First-principles data

According to DFT-PBEsol, monoclinic Ti2ZrHfC2N2 (C2/m) has an average volume per atom of 10.9 A^3/atom.

According to DFT-PBEsol, a tetragonal AlCo4Ti5(1 1 0) slab (P4/mmm) (6.1 Å thick film) has a magnetization M of 0.00 μ_B/atom.

According to DFT-PBEsol, monoclinic In8Se3S (Cm) has a vL (polycrystal) of 3.166 km s⁻¹, a transverse wave speed cT in a polycrystalline solid of 1.713 km s⁻¹ and a Debye characteristic temperature from elastic data of 193.6 K.

At the DFT-PBEsol level, Y_{Tb} in MgCu2-type Al2Tb (doped with 25% yttrium) shows a N(E) within ~0.4 eV of EF of 1.996 states/eV per atom, a spin polarization near the Fermi level of -74.54 %, a net spin magnetisation per cell of 18.77 μ_B and a maximum atom-resolved spin moment of 6.042 μ_B.